Simulation summary

compound & symmetry & theory & shortest distance from N to its first shell of neighbours [Å] & longest distance from N to its first shell of neighbours [Å] \\
\hline
ordered Ga0.625Al0.375N & Cm & DFT-PBEsol & 1.891 & 1.958 \\